r²SCAN+rVV10 gives HfI4 adsorbed on bare W(110) surface (surface cell area 1.13 nm²) a molecular adsorption energy, E(surface + molecule) − E(surface) − E(molecule) of -5.53 eV. rev-vdW-DF2//r²SCAN+rVV10 predicts that MoCl5 adsorbed on a full inhibitor layer of (dimethylamino)trimethylsilane (bound by SiMe3(NMe2) + H* → SiC3H9* + C2H7N; 3.4 per nm²) on amorphous TiO2 with 4.1 OH per 100 Å² of surface (surface cell area 1.46 nm²) (remark: not checked against measurements; one patch of a glass that a learned potential made) has a molecular adsorption energy, E(surface + molecule) − E(surface) − E(molecule) of -0.50 eV. r²SCAN+rVV10 gives MoO2Cl2 adsorbed on a full inhibitor layer of 3-hexyne (bound by hexyne → C6H9* + ½ H2; 3.2 per nm²), less one molecule per cell, on bare Ru(0001) surface (surface cell area 1.57 nm²) (remark: not checked against measurements) a molecular adsorption energy, E(surface + molecule) − E(surface) − E(molecule) of -0.57 eV. rev-vdW-DF2//r²SCAN+rVV10 predicts that MoO2Cl2 adsorbed on a full inhibitor layer of tris(dimethylamino)(methyl)silane (bound by SiMe(NMe2)3 + H* → SiC5H15N2* + C2H7N; 1.8 per nm²), less one molecule per cell, on amorphous Al2O3 with 7.2 OH per 100 Å² of surface (surface cell area 1.11 nm²) (remark: not checked against measurements; one patch of a glass that a learned potential made; the slab has a lower form) has a molecular adsorption energy, E(surface + molecule) − E(surface) − E(molecule) of -1.23 eV. HSE06-D3(BJ)//r²SCAN+rVV10 predicts that MoO2Cl2 adsorbed on a full inhibitor layer of aniline (bound by aniline + OH* → C6H6N* + H2O; 2.7 per nm²), less one molecule per cell, on amorphous MoO3 with an OH density of 4.1 nm⁻², as a model of native Mo oxide (surface cell area 1.46 nm²) (remark: not checked against measurements; a structure isn't fully relaxed; one patch of a glass that a learned potential made) has a molecular adsorption energy, E(surface + molecule) − E(surface) − E(molecule) of -1.13 eV. ωB97M-V//r²SCAN+rVV10 gives BCl3 adsorbed on H-capped silicon (100)-(2×1) surface, one H on each atom of the dimers (surface cell area 1.18 nm²) (remark: not checked against measurements) a molecular adsorption energy, E(surface + molecule) − E(surface) − E(molecule) of -0.32 eV. HSE06-D3(BJ)//r²SCAN+rVV10 gives (dimethylamino)dimethyl(octyl)silane adsorbed on amorphous SiO2 with 4.1 OH per 100 Å² of surface (surface cell area 2.90 nm²) (remark: not checked against measurements; crowded by its periodic images; one patch of a glass that a learned potential made; the slab has a lower form) a molecular adsorption energy, E(surface + molecule) − E(surface) − E(molecule) of -1.47 eV. r²SCAN+rVV10 predicts that HfCl4 adsorbed on a full inhibitor layer of aniline (bound by aniline → C6H6N* + ½ H2; 2.6 per nm²), less one molecule per cell, on bare Mo(110) (1.54 nm² cell) (remark: not checked against measurements) has a molecular adsorption energy, E(surface + molecule) − E(surface) − E(molecule) of -2.90 eV. optB88-vdW//r²SCAN+rVV10 predicts that H2 adsorbed on a full inhibitor layer of ethanol (bound by EtOH → C2H5O* + ½ H2; 4.7 per nm²) on bare Cu(111) (1.48 nm² cell) (remark: r2SCAN+rVV10 missed its lab check on layers' densities and losses) has a molecular adsorption energy, E(surface + molecule) − E(surface) − E(molecule) of -0.05 eV. r²SCAN+rVV10 gives dicarbonyl(methylcyclopentadienyl)(nitrosyl)molybdenum adsorbed on a full inhibitor layer of acetic acid (bound by AcOH + NH2* → C2H3O2* + NH3; 4.3 per nm²), less one molecule per cell, on a-Si3N4 with 4.3 NH2/nm² and 4.3 NH/nm² (surface cell area 1.16 nm²) (remark: not checked against measurements; one patch of a glass that a learned potential made; the slab has a lower form) a molecular adsorption energy, E(surface + molecule) − E(surface) − E(molecule) of -0.86 eV. r²SCAN+rVV10 predicts that H2 adsorbed on O-MoO2Cl*-bearing amorphous Ta2O5 surface with 4.7 OH per nm², made by O-H* + MoO2Cl2 → O-MoO2Cl* + HCl (surface cell area 1.27 nm²) (remark: not checked against measurements; one patch of a glass that a learned potential made; the precursor's own reaction is doubtful; the reference surface relaxed to a lower form; the slab has a lower form) has a molecular adsorption energy, E(surface + molecule) − E(surface) − E(molecule) of -0.09 eV. optB88-vdW//r²SCAN+rVV10 predicts that MoCl5 adsorbed on a full inhibitor layer of bis(dimethylamino)dimethylsilane (bound by SiMe2(NMe2)2 + H* → SiC4H12N* + C2H7N; 1.4 per nm²), less one molecule per cell, on Cu2O(100) with 5.6 bridging OH per nm² (a model of copper's native oxide) (1.43 nm² cell) (remark: not checked against measurements) has a molecular adsorption energy, E(surface + molecule) − E(surface) − E(molecule) of -2.48 eV.